First-principles data

We ran DFT-r2SCAN on the Cl-O pair (Cl on Mo's site and interstitial O) in Mo (Im-3m) (108-site supercell, 2.36 Å apart, sharing no host neighbours, O beside 5 Mo) and found that its change in total relaxation volume on association of the two defects is -2.0 Å³, its largest shift in position of any host atom is 0.22 Å, its Bader charge on Cl is -0.78 e, its nearest Cl–Mo separation is 2.35 Å, its offset Δr(Cl) from the lattice site is 0.97 Å and its Bader charge on O is -1.20 e.